Simulation summary

* CeGeO (I4/mmm, tetragonal): DFT-r2SCAN magnetic moment per atom 0.00 μ_B/atom
* FePd5Al2 (Pbam, orthorhombic): DFT-r2SCAN magnetic moment per atom 0.46 μ_B/atom
* Cr2UTcO8 (Cmmm, orthorhombic): r2SCAN+U magnetic moment per atom 0.00 μ_B/atom
* BaSr3Zn (Pm-3m, cubic): DFT-r2SCAN magnetic moment per atom 0.00 μ_B/atom
* Na2Y2UTe6 (C2/m): r2SCAN+rVV10 magnetic moment per atom 0.00 μ_B/atom
* CoRh6Pt5 (Immm): DFT-r2SCAN magnetic moment per atom 0.51 μ_B/atom
* FePd15Bi4 (P4/mmm): DFT-r2SCAN magnetic moment per atom 0.20 μ_B/atom
* BaSr2As (R3m): r2SCAN+rVV10 magnetic moment per atom 0.00 μ_B/atom